Computed values

Calculations on tetragonal CdPt2Sc (I-4m2) with PBEsol yield a resistivity at 300 K of 9.4 μΩ cm.

With HSE06, we obtain for rhombohedral Tl3AsSe3 (R3m) a lattice constant a of 10.16 Å, a lattice constant c of 7.259 Å, a density of 7.107 g/cm³, a mean distance to the nearest neighbour of 2.724 Å, a shortest distance from Tl to its first shell of neighbours of 3.164 Å and a longest distance from Tl to its first shell of neighbours of 4.089 Å. Experimentally, it has a = 9.8, c = 7.08 Å and a density of 7.83 g/cm³.

Calculations on rhombohedral Zn4Ni2Mn (R-3m) with r2SCAN yield a density of states within about 0.2 eV of the Fermi level of 0.447 states/eV per atom, a spin polarisation near the Fermi level of -22.29 % and a largest spin moment on one atom of 3.876 μB.

Calculations on orthorhombic Au4Pd6EuLa (Immm) with MACE-MPA-0 (machine-learned potential) yield a bulk modulus of 110 GPa.